At the HSE06 level, Mn₃Co₃Ni₂ in Immm (+1% biaxial strain in the (100) plane) shows a density of states within about 0.2 eV of the Fermi level of 0.201 states/eV per atom, a spin polarisation near the Fermi level of 1.04 % and a largest spin moment on one atom of 3.675 μB.